Within PBEsol, the (11-20) face of trigonal In2P3Tl in P3m1, No. 156 (t_film = 6.3 Å) is found to have a surface energy of 0.66 J/m².